First-principles data

Q: What does DFT (r2SCAN) give for Pb segregated at the Σ3 (111)[1$\bar{1}$0] symmetric tilt grain boundary in fcc Cu (solute coverage of one atom per 0.66 nm²) (remark: this method missed its lab check)?
A: The segregation energy from a substitutional site in bulk Cu (negative if bound) (most stable site) is 0.03 eV.